| compound | space group | method | lowest optical-branch frequency at the BZ center (negative for an imaginary mode) [cm-1] |
|---|---|---|---|
| Al2RuCu | Fm-3m | DFT-LDA | 158.0 |